First-principles data

| Formula | Symmetry | Case | Functional | Result |
|---|---|---|---|---|
| SnGe2O6 | P321 | - | r²SCAN | calculated lowest direct bandgap 2.51 eV |
| NiGeO<sub>3</sub> | C2/c | - | r²SCAN+U | shear modulus of elasticity 70 GPa; E 181 GPa |
| Sc15Ru20In4Ga | I4/m | gap: HSE06 | Meep, on r²SCAN | mask ΔBF between two pitches 11.3 nm; dense L/S contrast of the mask 92.2 % |
| AlVWO<sub>6</sub> | P4<sub>2</sub>nm | - | r²SCAN+U with the gap of HSE06, with independent particles | imaginary refractive index k of the film at 193 nm 1.41; film n at 193 nm 1.95 |
| Bi<sub>2</sub>O(SeO<sub>4</sub>)<sub>2</sub> | C2/m | - | r²SCAN | net magnetic moment μ 0.0 μB per atom |
| antifluorite diiridium phosphide(210) surface | - | - | GGA-PBEsol | γ<sub>surf</sub> 2.2 J m-2 |
| K<sub>3</sub>As<sub>4</sub>OBr<sub>2</sub>Cl<sub>4</sub>F<sub>7</sub> | P1 | - | HSE06, of the electrons alone, at long wavelengths | birefringence 0.220; refractive index 1.584 |
| NbVO<sub>5</sub> | P4/nmm | - | r²SCAN | crystallographic density D<sub>x</sub> 3.98 g cm⁻³; energy above the convex hull of competing phases 33 meV atom⁻¹; E<sub>coh</sub> 6.30 eV atom⁻¹ |